Simulation summary

formula & case & theory & remark & result \\
\hline
4H-SiC (P63mc) with B on 6.25% of the C sites (3.0×10²¹ cm⁻³) & periodic array of neutral dopants, site beside 4 Si (quasi-cubic), at the undoped r2SCAN lattice, site symmetry 3m, no spin-orbit coupling & r2SCAN & not checked against measurements; another form is close in energy, and other methods may prefer it; its carriers are neither clearly free nor bound & shift of the conduction band edge on doping (aligned at the host's cores) 0.155 eV; spectral weight kept by the conduction band edge 98 %; share of the conduction band edge on B 2.2 %; spin splitting of the conduction band edge (minority minus majority) 0.018 eV \\
Sb-doped 4H-SiC (P6₃mc, 1.56% of C sites substituted, 7.6×10²⁰ cm⁻³) & ordered neutral h-site dopants, 4 Si neighbors, undoped-host lattice (r2SCAN), site sym. 3m, w/o SOC & TASK on r2SCAN geometries & not checked against measurements; another form is close in energy, and other methods may prefer it & shift of the conduction band edge on doping (aligned at the host's cores) -0.114 eV; spectral weight kept by the conduction band edge 91 %; share of the conduction band edge on Sb 2.8 % \\
3C polytype of SiC (F-43m) with nitrogen substituting for 6.25% of the silicon at a dopant density of 3.0×10²¹ cm⁻³ & without spin-orbit coupling, r2SCAN cell size and shape kept as before doping, periodically spaced neutral dopants, local point group 3m & HSE06 on r2SCAN geometries & not checked against measurements & shift of the conduction band edge on doping (aligned at the host's cores) 0.277 eV; spectral weight kept by the conduction band edge 86 %; share of the conduction band edge on N 2.3 %; spin splitting of the conduction band edge (minority minus majority) -0.050 eV \\
3C polytype of SiC (F-43m) with boron substituting for 3.7% of the carbon at a dopant density of 1.8×10²¹ cm⁻³ & periodic charge-neutral doping, pristine r2SCAN lattice constants, SOC not included & LAK on r2SCAN geometries & not checked against measurements; its carriers are neither clearly free nor bound & shift of the conduction band edge on doping (aligned at the host's cores) 0.077 eV; spectral weight kept by the conduction band edge 99 %; share of the conduction band edge on B 1.3 %; spin splitting of the conduction band edge (minority minus majority) 0.000 eV \\
InGaZnO4 (R3m) with Se on 2.78% of the O sites (1.4×10²¹ cm⁻³) & crystal with Ga and Zn in separate layers, periodic array of neutral dopants, site beside 1 Ga and 3 Zn, at the undoped r2SCAN lattice, site symmetry m, no spin-orbit coupling & r2SCAN & not checked against measurements; another form is close in energy, and other methods may prefer it & shift of the conduction band edge on doping (aligned at the host's cores) 0.082 eV; spectral weight kept by the conduction band edge 96 %; share of the conduction band edge on Se 1.3 % \\
gallium-doped 4H-SiC (P6_3mc) containing 1.3×10²¹ cm⁻³ of substitutional Ga_C (2.78% of that sublattice) & ordered neutral h-site dopants, 4 Si neighbors, undoped-host lattice (r2SCAN), site sym. 3m, w/o SOC & r2SCAN & not checked against measurements; another form is close in energy, and other methods may prefer it & shift of the conduction band edge on doping (aligned at the host's cores) 0.006 eV; spectral weight kept by the conduction band edge 94 %; share of the conduction band edge on Ga 4.1 %; spin splitting of the conduction band edge (minority minus majority) 0.012 eV \\
InGaZnO4 (R3m) containing 3.1×10²¹ cm⁻³ of W_Zn defects (25% of Zn sites) & gallium and zinc occupying different crystal layers, neutral dopant superlattice, r2SCAN cell parameters of the undoped host, site symmetry m (Cs), SOC excluded & r2SCAN & not checked against measurements; another form is close in energy, and other methods may prefer it; its carriers are neither clearly free nor bound & shift of the conduction band edge on doping (aligned at the host's cores) -0.169 eV; spectral weight kept by the conduction band edge 86 %; share of the conduction band edge on W 5.9 %; spin splitting of the conduction band edge (minority minus majority) 0.247 eV \\
Si-doped GaN (P63mc, 2.08% of N sites substituted, 9.2×10²⁰ cm⁻³) & periodic charge-neutral doping, pristine r2SCAN lattice constants, SOC not included & LAK on r2SCAN geometries & not checked against measurements & shift of the conduction band edge on doping (aligned at the host's cores) 0.102 eV; spectral weight kept by the conduction band edge 94 %; share of the conduction band edge on Si 0.7 %; spin splitting of the conduction band edge (minority minus majority) 0.013 eV \\
GaN:Te (P63mc, [Te] = 1.2×10²¹ cm⁻³, 2.78% of N sites) & periodic charge-neutral doping, pristine r2SCAN lattice constants, SOC not included & LAK on r2SCAN geometries & not checked against measurements & shift of the conduction band edge on doping (aligned at the host's cores) -0.056 eV; spectral weight kept by the conduction band edge 92 %; share of the conduction band edge on Te 0.7 % \\
InGaZnO4 (R3m) containing 3.1×10²¹ cm⁻³ of Y_Zn defects (25% of Zn sites) & Ga and Zn on separate crystal planes, periodically arranged neutral dopants, cell fixed to the undoped r2SCAN one, spin-orbit interaction omitted & TASK on r2SCAN geometries & not checked against measurements & shift of the conduction band edge on doping (aligned at the host's cores) -0.086 eV; spectral weight kept by the conduction band edge 93 %; share of the conduction band edge on Y 2.6 % \\
3C polytype of SiC (F-43m) with bismuth substituting for 3.12% of the carbon at a dopant density of 1.5×10²¹ cm⁻³ & periodic charge-neutral doping, pristine r2SCAN lattice constants, SOC not included & LAK on r2SCAN geometries & not checked against measurements & shift of the conduction band edge on doping (aligned at the host's cores) -0.192 eV; spectral weight kept by the conduction band edge 95 %; share of the conduction band edge on Bi 3.5 % \\
Ge-doped 4H-SiC (P6₃mc, 0.781% of C sites substituted, 3.8×10²⁰ cm⁻³) & neutral dopant in a periodic supercell, quasi-cubic site with 4 Si neighbors, undoped r2SCAN lattice parameters, 3m site symmetry, without SOC & LAK on r2SCAN geometries & not checked against measurements; another form is close in energy, and other methods may prefer it & shift of the conduction band edge on doping (aligned at the host's cores) -0.009 eV; spectral weight kept by the conduction band edge 92 %; share of the conduction band edge on Ge 0.8 % \\
cubic SiC (3C, F-43m) doped with 4.5×10²⁰ cm⁻³ Ge (0.926% of the C sites) & periodic charge-neutral doping, pristine r2SCAN lattice constants, SOC not included & TASK on r2SCAN geometries & not checked against measurements & shift of the conduction band edge on doping (aligned at the host's cores) -0.009 eV; spectral weight kept by the conduction band edge 99 %; share of the conduction band edge on Ge 0.9 % \\
InGaZnO4 (R3m) containing 3.1×10²¹ cm⁻³ of Sc_Zn defects (25% of Zn sites) & Ga and Zn on separate crystal planes, periodically arranged neutral dopants, cell fixed to the undoped r2SCAN one, spin-orbit interaction omitted & LAK on r2SCAN geometries & not checked against measurements & shift of the conduction band edge on doping (aligned at the host's cores) 0.041 eV; spectral weight kept by the conduction band edge 98 %; share of the conduction band edge on Sc 1.7 % \\
InGaZnO4 (R3m) with Hf on 25% of the Zn sites (3.1×10²¹ cm⁻³) & crystal with Ga and Zn in separate layers, periodic array of neutral dopants, at the undoped r2SCAN lattice, no spin-orbit coupling & LAK on r2SCAN geometries & not checked against measurements & shift of the conduction band edge on doping (aligned at the host's cores) -0.125 eV; spectral weight kept by the conduction band edge 98 %; share of the conduction band edge on Hf 2.1 % \\
tin-doped 4H-SiC (P6_3mc) containing 1.0×10²¹ cm⁻³ of substitutional Sn_C (2.08% of that sublattice) & ordered neutral h-site dopants, 4 Si neighbors, undoped-host lattice (r2SCAN), site sym. 3m, w/o SOC & r2SCAN & not checked against measurements; another form is close in energy, and other methods may prefer it & shift of the conduction band edge on doping (aligned at the host's cores) -0.038 eV; spectral weight kept by the conduction band edge 95 %; share of the conduction band edge on Sn 3.1 % \\
3C polytype of SiC (F-43m) with tin substituting for 3.7% of the carbon at a dopant density of 1.8×10²¹ cm⁻³ & periodic charge-neutral doping, pristine r2SCAN lattice constants, SOC not included & TASK on r2SCAN geometries & not checked against measurements & shift of the conduction band edge on doping (aligned at the host's cores) -0.068 eV; spectral weight kept by the conduction band edge 93 %; share of the conduction band edge on Sn 4.7 % \\
3C polytype of SiC (F-43m) with germanium substituting for 3.12% of the carbon at a dopant density of 1.5×10²¹ cm⁻³ & periodic charge-neutral doping, pristine r2SCAN lattice constants, SOC not included & r2SCAN & not checked against measurements & shift of the conduction band edge on doping (aligned at the host's cores) -0.021 eV; spectral weight kept by the conduction band edge 98 %; share of the conduction band edge on Ge 2.5 % \\
ZnO (P63mc) with Se on 6.25% of the O sites (2.6×10²¹ cm⁻³) & periodic array of neutral dopants, at the undoped r2SCAN lattice, no spin-orbit coupling & HSE06 on r2SCAN geometries & not checked against measurements & shift of the conduction band edge on doping (aligned at the host's cores) 0.155 eV; spectral weight kept by the conduction band edge 92 %; share of the conduction band edge on Se 2.6 % \\
2H-WSe2 (P63/mmc) substitutionally doped with nitrogen to 5.0×10²⁰ cm⁻³ (1.56% of the selenium sites) & layered bulk crystal, periodic neutral dopants, pristine r2SCAN+rVV10 cell, no SOC & TASK on r2SCAN+rVV10 geometries & not checked against measurements; its carriers are neither clearly free nor bound & shift of the conduction band edge on doping (aligned at the host's cores) 0.052 eV; spectral weight kept by the conduction band edge 94 %; share of the conduction band edge on N 0.1 %; spin splitting of the conduction band edge (minority minus majority) 0.015 eV \\
hexagonal WS2 (2H, P63/mmc) with 6.25% N occupancy of the S site (2.3×10²¹ N atoms/cm³) & layered bulk crystal, periodic neutral dopants, pristine r2SCAN+rVV10 cell, no SOC & HSE06 on r2SCAN+rVV10 geometries & not checked against measurements; its carriers are neither clearly free nor bound & shift of the conduction band edge on doping (aligned at the host's cores) 0.163 eV; spectral weight kept by the conduction band edge 88 %; share of the conduction band edge on N 0.8 % \\
cubic SiC (3C, F-43m) doped with 7.6×10²⁰ cm⁻³ B (1.56% of the C sites) & periodic charge-neutral doping, pristine r2SCAN lattice constants, SOC not included & r2SCAN & not checked against measurements; its carriers are neither clearly free nor bound & shift of the conduction band edge on doping (aligned at the host's cores) 0.035 eV; spectral weight kept by the conduction band edge 100 %; share of the conduction band edge on B 0.5 %; spin splitting of the conduction band edge (minority minus majority) 0.004 eV \\
4H-SiC (P63mc) with Sn on 2.78% of the C sites (1.3×10²¹ cm⁻³) & periodic array of neutral dopants, site beside 4 Si (hexagonal), at the undoped r2SCAN lattice, site symmetry 3m, no spin-orbit coupling & TASK on r2SCAN geometries & not checked against measurements; another form is close in energy, and other methods may prefer it & shift of the conduction band edge on doping (aligned at the host's cores) -0.088 eV; spectral weight kept by the conduction band edge 91 %; share of the conduction band edge on Sn 5.5 % \\
InGaZnO4 (R3m) with Lu on 25% of the Zn sites (3.1×10²¹ cm⁻³) & crystal with Ga and Zn in separate layers, periodic array of neutral dopants, at the undoped r2SCAN lattice, no spin-orbit coupling & LAK on r2SCAN geometries & not checked against measurements & shift of the conduction band edge on doping (aligned at the host's cores) -0.001 eV; spectral weight kept by the conduction band edge 98 %; share of the conduction band edge on Lu 3.2 % \\